{"formula": "ScRuGa2", "sg": "#225", "xc": "r2SCAN", "heat of formation [eV/atom]": -0.57}
{"formula": "ordered CoGe0.5Si0.5", "sg": "#4", "xc": "MACE-MPA-0+D3(BJ) (machine-learned potential)", "heat of formation [eV/atom]": -0.51}
{"formula": "strontium magnesium tungstate", "sg": "#124", "xc": "r2SCAN", "heat of formation [eV/atom]": -2.94}
{"formula": "Cu2CdTiTe4", "sg": "#121", "xc": "PET-OMat-S (machine-learned potential)", "heat of formation [eV/atom]": -0.31}
{"formula": "VPtS4", "sg": "#164", "xc": "rev-vdW-DF2", "heat of formation [eV/atom]": -0.70}
{"formula": "ordered Ga0.25In0.75P", "sg": "#8", "xc": "PBEsol", "heat of formation [eV/atom]": -0.24}
{"formula": "ordered MnSe0.25Te0.75", "sg": "#99", "xc": "rev-vdW-DF2", "remark": "not the ground state; doubtful: it includes the strain energy of another functional's geometry", "heat of formation [eV/atom]": -0.09}
{"formula": "RuCu", "sg": "#156", "xc": "PBEsol", "heat of formation [eV/atom]": 0.25}
{"formula": "PdNi3", "sg": "#65", "xc": "PBE", "remark": "doubtful: it includes the strain energy of another functional's geometry", "heat of formation [eV/atom]": 0.07}
{"formula": "Pb3SnTi2O9", "sg": "#65", "xc": "PBEsol", "heat of formation [eV/atom]": -2.09}
{"formula": "InAgO", "sg": "#123", "xc": "AM05", "heat of formation [eV/atom]": -0.19}
{"formula": "InB7P8", "sg": "#187", "xc": "PET-MAD-S 1.6 (machine-learned potential)", "remark": "doubtful: it includes the strain energy of another functional's geometry", "heat of formation [eV/atom]": 0.20}
{"formula": "Ni4CuAl5", "sg": "#83", "xc": "vdW-DF", "heat of formation [eV/atom]": -0.56}
{"formula": "BaSrHfSnO6", "sg": "#216", "xc": "PBEsol", "heat of formation [eV/atom]": -2.91}
{"formula": "ordered CdS0.5Se0.5", "sg": "#8", "case": "Cm configuration, 50% heteroatomic pairs", "xc": "revPBE", "remark": "doubtful: it includes the strain energy of another functional's geometry", "heat of formation [eV/atom]": -0.62}
{"formula": "KBa3Ru2O9", "sg": "P63/mmc", "xc": "r2SCAN", "remark": "doubtful: it includes the strain energy of another functional's geometry", "heat of formation [eV/atom]": -2.04}
{"formula": "MnRhNiSi", "sg": "#216", "xc": "RPBE", "heat of formation [eV/atom]": -0.47}
{"formula": "La2MnAlS6", "sg": "#123", "xc": "PBEsol", "heat of formation [eV/atom]": -1.37}
{"formula": "TiNbO4", "sg": "#31", "xc": "SCAN", "remark": "doubtful: it includes the strain energy of another functional's geometry", "heat of formation [eV/atom]": -3.12}
{"formula": "MgCd2PAs", "sg": "#156", "xc": "LDA", "heat of formation [eV/atom]": -0.23}
{"formula": "Sn2SiC", "sg": "P-6m2", "xc": "r2SCAN+rVV10", "heat of formation [eV/atom]": 1.40}
{"formula": "YSc2In2N5", "sg": "#8", "xc": "MACE-MPA-0 (machine-learned potential)", "heat of formation [eV/atom]": -1.00}
{"formula": "BAl3N4", "sg": "Pm", "xc": "PBE", "heat of formation [eV/atom]": -1.16}
{"formula": "KInSn", "sg": "#216", "xc": "SCAN", "heat of formation [eV/atom]": -0.17}